Calculated properties

SrCu2Al3 (No. 191) | r²SCAN | mean density of states in a window of roughly ±0.2 eV centred on EF 0.291 states/eV per atom | direction-averaged Drude plasma frequency 5.377 eV | intraband plasma energy for polarisation parallel to the basal plane 5.330 eV | ωp ∥ c 5.470 eV | directionally averaged resistivity–mean free path product 15.15 10⁻¹⁶ Ω m² | (ρλ)_ab 15.05 10⁻¹⁶ Ω m²
AgSn2 (No. 58) | HSE | mean density of states in a window of roughly ±0.2 eV centred on EF 0.322 states/eV per atom
SrYPt2 (No. 38), on the lattice of CaYPt2 | WC | mean density of states in a window of roughly ±0.2 eV centred on EF 0.470 states/eV per atom | average vF 5.013 10⁵ m/s
CaMgLuWO6 (No. 8) | GGA-PBEsol | mean density of states in a window of roughly ±0.2 eV centred on EF 0.499 states/eV per atom | GH 71.99 GPa | polycrystalline Young's modulus (Hill) 188.6 GPa | Voigt-Reuss-Hill Poisson ratio ν_VRH 0.310 | speed of sound (longitudinal, polycrystalline) 6.053 km/s | polycrystalline transverse sound velocity 3.176 km/s
NiCu2Al (F-43m) | AM05 | mean density of states in a window of roughly ±0.2 eV centred on EF 0.398 states/eV per atom | average vF 8.142 10⁵ m/s
Sc3Ni2Zn (No. 123) | PBEsol+SOC (remark: doubtful) | mean density of states in a window of roughly ±0.2 eV centred on EF 0.715 states/eV per atom
Ti5WC3 (No. 156) | HSE (remark: doubtful) | mean density of states in a window of roughly ±0.2 eV centred on EF 0.477 states/eV per atom
WMoSiGe3 (No. 8), -0.5% uniaxial strain along [100] | HSE | mean density of states in a window of roughly ±0.2 eV centred on EF 0.069 states/eV per atom | E_strain 0.496 meV atom⁻¹ | longitudinal stress in uniaxial tension (+) or compression (−) -2.181 GPa